First-principles data

formula; symmetry; functional; remark; mixing energy relative to In3Ga3P2As4 and In3Al3P2As4 in the P2 structure [meV atom⁻¹]
In3Al2GaP2As4; C2; r²SCAN; doubtful: it includes the strain energy of another functional's geometry; 2.379